[AM05] RuPdO₂ [R-3m]: density of states within about 0.2 eV of the Fermi level = 0.721 states/eV per atom, mean Fermi velocity = 3.385 10⁵ m/s
[PBEsol] MgZrRuAg [P4mm]: density of states within about 0.2 eV of the Fermi level = 0.550 states/eV per atom, mean Fermi velocity = 4.125 10⁵ m/s, shear modulus (Hill average) = 44.63 GPa, Young's modulus (Hill average) = 117.3 GPa, elastic constant C11 = 180.5 GPa, elastic constant C12 = 79.43 GPa
[r2SCAN] Nb₇Ir [I4/mmm]: density of states within about 0.2 eV of the Fermi level = 0.649 states/eV per atom
[r2SCAN] Cd₃Sb₂ [P-3m1]: density of states within about 0.2 eV of the Fermi level = 0.280 states/eV per atom, Drude plasma energy (mean over directions) = 3.740 eV, Drude plasma energy (in the basal plane) = 3.994 eV, Drude plasma energy (along c) = 3.171 eV, resistivity times mean free path, ρλ (mean over directions) = 27.84 10⁻¹⁶ Ω m², resistivity times mean free path, ρλ (in the basal plane) = 24.56 10⁻¹⁶ Ω m²